At the DFT (r2SCAN) level, Zn3BeTe4 in #121 (-1% biaxial strain in the (001) plane) (remark: without LO-TO splitting) shows a highest-frequency Γ mode without LO–TO splitting of 436 1/cm. At the hybrid DFT (HSE06) level, SnCd2SrSi in #107 (remark: without LO-TO splitting) shows a highest-frequency Γ mode without LO–TO splitting of 312 1/cm. At the DFT (PBEsol) level, NiRhMo in #194 (remark: without LO-TO splitting) shows a highest-frequency Γ mode without LO–TO splitting of 250 1/cm. According to PET-OMAD-S (machine-learned potential), CrB-type scandium monosilicide in #63 (remark: without LO-TO splitting) has a highest-frequency Γ mode without LO–TO splitting of 403 1/cm. According to DFT (r2SCAN), VCoO3 in #148 (remark: without LO-TO splitting) has a highest-frequency Γ mode without LO–TO splitting of 609 1/cm. At the DFT (PBEsol) level, vacancy-ordered double perovskite cesium hafnium chloride (remark: without LO-TO splitting) shows a highest-frequency Γ mode without LO–TO splitting of 326 1/cm. According to DFT-LDA, CuV3N in #221 (remark: without LO-TO splitting) has a highest-frequency Γ mode without LO–TO splitting of 800 1/cm. At the DFT (PBEsol) level, InZnMg in #216 (on the lattice of MgAuIn) (remark: without LO-TO splitting) shows a highest-frequency Γ mode without LO–TO splitting of 193 1/cm.